Calculated properties

r2SCAN predicts that the Ga_Cd defect in SnCdSe2 (space group P4/mmm) (1 in 8) has a lattice constant a of 4.139 Å, a lattice constant c of 5.841 Å, a mean distance between the dopant and its 6 nearest neighbours of 3.027 Å and a ΔV_atom/V_atom of -0.071 %.